{"formula": "In4PTe3", "sg": "Pm-3m", "xc": "r2SCAN", "remark": "doubtful: the cell and its end members may not have kept one structure", "energy of mixing from InTe and InP in the Fm-3m structure [meV/atom]": 87.85}
{"formula": "In2PTe", "sg": "P4/mmm", "xc": "r2SCAN", "remark": "doubtful: the cell and its end members may not have kept one structure", "energy of mixing from InTe and InP in the Fm-3m structure [meV/atom]": 120.4}
{"formula": "cubic In4 P3 Te1", "sg": "Pm3̄m", "xc": "LDA", "remark": "doubtful: the cell and its end members may not have kept one structure", "energy of mixing from InTe and InP in the Fm-3m structure [meV/atom]": 86.52}